| Compound | Case | Theory | Remark | Result |
|---|---|---|---|---|
| Ru(0001) bearing 4.0 terrace F per nm² | etch step *RuOF2 + *F → RuOF3(g) (the Ru is an adatom, and takes F from the terrace), surface area of 1.01 nm² per cell | RPBE//r²SCAN+rVV10 | not checked against measurements | reaction energy (to the adsorbed product in its lowest form found) 0.40 eV |
| Si(100)-(2×1), with one F on each dimer atom | etch step (*Si)SiF3 + F2(g) → *SiF + SiF4(g) (F2 breaking the last Si-Si back bond; once the site has reacted with 2 F2; Ge in place of one of the site's Si neighbours), 1.18 nm² cell | rev-vdW-DF2//r²SCAN+rVV10 | not checked against measurements | reaction energy (from the separated reactants to the separated products) -7.31 eV |
| surface reaction CH3C(CH2)(CH3)NH2_ads → CH3C(CH)(CH3)NH2_ads + H_ads on single-crystal Mo(110) | - | optB88-vdW//rev-vdW-DF2 | not checked against measurements | reaction energy (each species adsorbed separately) -0.58 eV |
| SiBr2I* → SiBr2* + I* on C49 TiSi2(021) (Si-terminated, a < c < b setting) | - | rev-vdW-DF2 | not checked against measurements; the surface itself rearranges; a bond is so stretched that an adsorbate may be little more than its pieces | reaction energy (each species adsorbed separately) -0.57 eV |
| the reaction SiH3N(C(CH3)(NCH(CH3)2))(CH(CH3)2)* → SiH2N(C(CH3)(NCH(CH3)2))(CH(CH3)2)* + H* on Ni/Si-terminated NiSi(111) | - | r²SCAN+rVV10//rev-vdW-DF2 | not checked against measurements | reaction energy (each species adsorbed separately) -1.60 eV |
| surface step CH3C(O)2CHC(CH2)O* + O* → CH3C(O)2CC(CH2)O* + OH* on the (211) face of rhodium | - | r²SCAN+rVV10//rev-vdW-DF2 | not checked against measurements; the slab's lower magnetic state isn't used | reaction energy (each species adsorbed separately) -0.09 eV |
| amorphous Al2O3 surface with an OH density of 7.2 nm⁻² | reaction O-H* + SiMe2Cl2 → O-SiMe2Cl* + HCl (SiMe2Cl2 = dichlorodimethylsilane), A = 1.11 nm² per cell | HSE06-D3(BJ)//r²SCAN+rVV10 | not checked against measurements; one patch of a glass that a learned potential made; the slab has a lower form | reaction energy (from the separated reactants to the separated products) -0.66 eV |
| amorphous SiO2 with 4.1 OH per nm² | reaction O-H* + InCp → O-In* + CpH (InCp = (cyclopentadienyl)indium), 1.45 nm² cell | r²SCAN+rVV10 | not checked against measurements; one patch of a glass that a learned potential made; the slab has a lower form | reaction energy (from the separated reactants to the adsorbed products) -0.59 eV; reaction energy (from the separated reactants to the separated products) 0.05 eV; desorption energy of the gaseous product 0.64 eV |